DFT results

According to ωB97X-D3(BJ), gaseous WCl5(thf) (name: pentachloro(tetrahydrofuran)tungsten) has a shortest center-to-ligand W-Cl distance of 2.252 Å, a max. central atom-ligand distance d(W-Cl) of 2.316 Å, an internuclear separation R(W–O) of 2.153 Å, a smallest ∠(Cl–W–Cl) of 89 deg, a maximum Cl-W-Cl angle of 176 deg and a smallest Cl–W–O bond angle of 84 deg.